Calculated properties

With AMSET (on r2SCAN's bands), we obtain for HgZn2In4Se9 (C2) (light: sun, lifetime: 1, gap: G0W0, bands: semilocal) an electron mobility (μe) of the cell's absorber of 277.2 cm2/V·s and a hole mobility μp in the solar cell of 23.5 cm2/V·s.

With AMSET (on r2SCAN's bands), we obtain for Cs8Pb7ZnO12 (No. 146) (light: 450, lifetime: 1, gap: HSE06, bands: semilocal) an electron mobility (μe) of the cell's absorber of 36.1 cm2/V·s and a hole mobility μp in the solar cell of 21.1 cm2/V·s.